First-principles data

HSE06 on r2SCAN geometries gives niobium impurity on silicon site at an intrinsic (vacancy-type) Frank partial dislocation in Si (Fd-3m, cubic) (Burgers vector 1/3⟨111⟩, line along ⟨110⟩, fault plane (111), core structure: 5/7 ring, with every atom fourfold, one defect per 15.4 Å of line) (remark: not checked against measurements) a lowest-formation-energy charge state in the dislocation core, E_F at midgap of 0.00 e, a most stable charge state in the bulk with the Fermi level at mid-gap of 0.00 e, a core-site defect level (+1/0) above bulk E_v of 0.29 eV, an ε(+1/0) − E_VBM in the bulk of 0.40 eV and an ε(0/-1) − E_VBM in the bulk of 0.66 eV.

r2SCAN predicts that SiC (P63mc) (4H polytype, in tension along [0001], other stresses relaxed) has a lateral strain ε_lat normal to the plane containing the load axis and [2-1-10] at 1% longitudinal tensile strain of -0.1 %, a lateral strain ε_lat normal to the plane containing the load axis and [2-1-10] at 2.5% longitudinal tensile strain of -0.2 %, a lateral strain ε_lat normal to the plane containing the load axis and [2-1-10] at 5% longitudinal tensile strain of -0.3 %, a lateral strain ε_lat normal to the plane containing the load axis and [2-1-10] at 7.5% longitudinal tensile strain of -0.4 %, a lateral strain ε_lat normal to the plane containing the load axis and [2-1-10] at 10% longitudinal tensile strain of -0.4 % and a lateral strain ε_lat normal to the plane containing the load axis and [2-1-10] at 12.5% longitudinal tensile strain of -0.4 %.

r2SCAN+rVV10 predicts that the reaction O-H* + Ru(EtCp)2 → O-Ru(EtCp)* + EtCpH (first ligand exchange) on hydroxyl-terminated α-Al2O3(0001), 15.3 bridging OH per nm² (1.37 nm² surface cell) has a Ru-O internuclear distance across the new bond in the optimized product structure of 2.04 angstrom.

LDA predicts that Pca2₁ ZrO2 with 6.25% Ge on the cation sites ((111) film, biaxial strain ε = 0%, one Zr30Ge2O64 quasirandom cell, lowest-lying unconstrained +P to −P path found, 32 f.u.) (remark: not checked against measurements; the path passes a structure below both polar states) has a polarization switching barrier of 7.1 meV per formula unit.

HSE06 on r2SCAN geometries gives an O atom (bonded to 2 In, 1 Ga and 1 Zn at 1.91 to 2.27 Å) in amorphous InGaZnO4 of low density (4.75 g/cm³) (defect-free, quenched sample 4) (remark: such values missed their lab check; a learned potential made the glass) a ¹⁷O quadrupolar coupling constant C_Q of 2.18 MHz.

LC-ωPBE-D3(BJ)/SMD//B3LYP-D4 with no outer waters gives the aqueous ligand substitution [WF4(OH)(H2O)] + HF → [WF5(H2O)] + H2O (remark: not checked against measurements, and ωB97M-V/SMD's mean absolute error on binding constants is 8.1 log units) a base-10 logarithm of the equilibrium constant at 25 °C of 2.1.

r2SCAN+rVV10 gives vacancy-compensated Sc-doped Pca2₁ ZrO2, Sc on 6.25% of cation sites and vacancies on 1.56% of O sites ((111) film, equibiaxial strain +2%, one SQS realization, cell contents Zr30Sc2O63) an effective number of nearest neighbors of Sc of 6.0, an average length of bonds to Sc of 2.142 angstrom, an effective number of nearest neighbors of Zr of 6.5, an average length of bonds to Zr of 2.150 angstrom, an effective number of nearest neighbors of O of 3.3 and an average length of bonds to O of 2.150 angstrom.

r2SCAN+rVV10//rev-vdW-DF2 gives adsorbed CH3CH2CH2C on the silicon-terminated (210) surface of HfSi (indexed with b < c < a) (remark: the same calculation in rev-vdW-DF2 missed its lab check) a formation energy referenced to gas-phase CH4 and H2 of 3.05 eV.

r2SCAN gives an aluminum substitutional on hafnium paired with an oxygen vacancy in HfZrO4 (Pc, monoclinic) (+1 charge state, polar o-phase, Hf and Zr ordered on alternate (001) planes, O site with O–Hf = 2.04–2.13 Å (×2) and O–Zr = 2.17 Å (×1)) (remark: such values missed their lab check) an initial-state O 1s BE shift vs. pristine bulk (one atom, 3.1 Å from defect center) of 0.14 eV, an initial-state O 1s ΔBE referenced to the defect-free host (1 atom, distance to defect center 3.2 Å, algebraic minimum over 2 nonequivalent sites at that distance) of 0.18 eV, an initial-state ΔE_B(O 1s) w.r.t. perfect crystal (one atom at r = 3.2 Å from defect center, higher-valued of 2 site types at this r) of 0.24 eV, an initial-state O 1s ΔBE referenced to the defect-free host (1 atom, distance to defect center 3.4 Å, algebraic minimum over 2 nonequivalent sites at that distance) of 0.26 eV, an initial-state ΔE_B(O 1s) w.r.t. perfect crystal (one atom at r = 3.4 Å from defect center, higher-valued of 2 site types at this r) of 0.54 eV and an initial-state O 1s BE shift vs. pristine bulk (one atom, 3.7 Å from defect center) of 0.13 eV.

r2SCAN predicts that an O atom (bonded to 2 Ga; 2.69 Å from the defect) at interstitial H (charge -1; as a hydroxyl; nearest metals Ga at 2.4 Å, Ga at 2.5 Å, Ga at 2.5 Å, Ga at 2.6 Å and Ga at 2.9 Å) in amorphous Ga2O3 (remark: not checked against measurements; a learned potential made the glass; metals trap two of the electrons, and in HSE06 such forms are almost never as stable as charge +1; without the cell's charged background, about 0.2 eV higher per unit of positive charge; with the core hole its sign may differ) has an initial-state O 1s core-level shift (CLS) from the mean O binding energy in the defect-free film of -0.05 eV and an O 1s binding energy shift without final-state effects, relative to the same atom in the absence of the defect of 0.41 eV.

rev-vdW-DF2 gives the reaction Co(iPr-dad)2* → Co(CH3CH(CH3)NCHCNCH(CH3)CH3)(iPr-dad)* + H* on Si-terminated CoSi2(111) (iPr-dad: 1,4-diisopropyl-1,4-diazabutadiene) a C-H bond length in the transition state (breaking bond) of 1.47 angstrom, a TS imaginary mode frequency with a frozen slab (absolute value) of 1014 cm⁻¹, a Q_ads^TS (Bader, net) of -0.26 e and a ZPE correction to the forward barrier of -0.18 eV.

ωB97M-V//ωB97X-D3(BJ) gives the appearance of Br⁺ from gaseous GeBr2I2 under electron impact (co-products: GeBrI2 + 2 e⁻) (remark: not checked against measurements) a thermochemical threshold at 0 K of 14.59 eV.

HSE06 on r2SCAN+rVV10 geometries gives scandium-doped tetragonal HfO2 (space group P42/nmc) with Sc on 6.25% of its cation sites and compensating vacancies on 1.56% of its O sites (polar-phase (111) in-plane lattice, ε_∥ = +3%, this phase in its lowest-energy epitaxial orientation, single quasirandom Hf30Sc2O63 supercell) (remark: not checked against measurements; the tetragonal cell is distorted, and is tetragonal only on average) a theoretical energy gap (counting any defect levels) of 5.60 eV.

CCSD(T)//ωB97X-D3(BJ) predicts that the gas-phase EI fragmentation CrBr2 + e⁻ → [CrBr]⁺ + Br + 2e⁻ (remark: not checked against measurements) has a thermochemical threshold at 0 K of 11.46 eV.

r2SCAN predicts that a Zn atom (bonded to 4 O; 3.11 Å from the defect) at interstitial H (charge -1; as a hydroxyl; nearest metals Zn at 2.0 Å, Zn at 2.2 Å, Zn at 2.6 Å, In at 2.6 Å and Zn at 2.7 Å) in amorphous ternary oxide containing indium and zinc in a mole ratio of 1 to 3 (remark: not checked against measurements; a learned potential made the glass; it may ionize in a larger cell; metals trap two of the electrons, and in HSE06 such forms are almost never as stable as charge +1; without the cell's charged background, about 0.2 eV higher per unit of positive charge; with the core hole its sign may differ) has an initial-state Zn 1s core-level shift (CLS) from the mean Zn binding energy in the defect-free film of -0.28 eV and a Zn 1s binding energy shift without final-state effects, relative to the same atom in the absence of the defect of -0.05 eV.

PBEsol on HSE06 geometries predicts that a nickel substitutional on indium in bixbyite In2O3 (Ia-3, cubic) (charge -1, spin 1, on the In site with 6 O at a mean 2.18 Å, about S6 symmetry, nucleus: Ni with 6 O at 2.15 Å, part of the defect and with the most spin) (remark: not checked against measurements) has a NQCC of ⁶¹Ni of 2.77 MHz.

rev-vdW-DF2 with spin-orbit coupling gives an AbA-BaB-AbA heterostack of bilayer MoSe2 beneath monolayer WSe2 (stacking notation starts at the bottom, capitals mark anions, common in-plane lattice imposed on the layers) (remark: not checked against measurements) a fraction of the CBM probability density in layer 2 from the bottom of 51 % and a fraction of the CBM probability density in layer 3 from the bottom of 14 %.

PBE0-D3(BJ) gives the gas-phase reaction MoCl5(thf) → MoCl5 + THF (thf: tetrahydrofuran) (remark: this method missed its lab check) an enthalpy of bond dissociation at 298 K of 78.2 kJ mol⁻¹ and a reaction entropy change at 298 K, 1 bar of 171 J/(mol K).

harmonic transition-state theory on r2SCAN+rVV10//rev-vdW-DF2 gives dissociation of adsorbed HCO into CO* and H* on Si-terminated t-MoSi2(112) (tetragonal) (remark: the same calculation in rev-vdW-DF2 missed its lab check on barriers) a log₁₀ of the forward rate constant k_f (s⁻¹) at 200 °C of 2.4, a log₁₀ of the forward rate constant k_f (s⁻¹) at 300 °C of 4.5, a log₁₀ of the forward rate constant k_f (s⁻¹) at 400 °C of 6.1 and a log10 of the reverse rate constant in s⁻¹ at 300 °C, per site at unit coverages of 5.3.

LAK on r2SCAN geometries gives an O atom (bonded to 1 In and 2 Ga; 2.71 Å from the defect) at an O vacancy holding one H (charge -1; as H on metal; the missing O was bonded to 1 In, 1 Ga and 1 Zn; nearest metals Zn at 1.8 Å, In at 1.8 Å, In at 2.8 Å, In at 2.9 Å and Ga at 3.1 Å) in amorphous InGaZnO_x (In/Ga/Zn molar ratio 4/2/3) (remark: such values missed their lab check; a learned potential made the glass; metals trap two of the electrons, and in HSE06 such forms are almost never as stable as charge +1) a ¹⁷O quadrupolar coupling constant C_Q of -4.04 MHz.

PBEsol on rescaled r2SCAN geometries predicts that an unsupported Ø 1 nm nanowire with [0001] axial orientation, made of Os (P63/mmc, hexagonal) (periodic cell containing 24 atoms) (remark: functionals differ widely on its moments) has a maximum atomic magnetic moment of 0.00 μ_B.

PBE0-D3(BJ)//ωB97X-D3(BJ) predicts that the gas-phase dissociative ionization e⁻ + GaMe(OAc) → Ga(OAc)⁺ + CH3 + 2 e⁻ (remark: not checked against measurements) has a thermochemical threshold at 0 K of 9.93 eV.

LDA gives polar o-HfO2 co-doped on the cation sublattice with Gd (6.25%) and Nb (6.25%) (zero stress, one Hf28Gd2Nb2O64 SQS supercell, coherent switching path through the t-phase) (remark: not checked against measurements) an energy of the switched state referenced to the as-built state, dopants staying on the same sites of -3.5 meV per formula unit and a spontaneous polarization P_s (half the switched charge along c) of 56.4 μC cm⁻².

RPBE//r2SCAN+rVV10 predicts that the reaction Zn* + 2 F* + CH4(g) → Zn vacancy + ZnF(CH3)(g) + HF(g) at a top Zn atom (originally bonded to 5 F) on ZnF2(110) (1.65 nm² cell) (remark: r2SCAN+rVV10 missed its lab check on which materials etch) has a ΔE_rxn per atom removed (overall reaction) of 2.40 eV.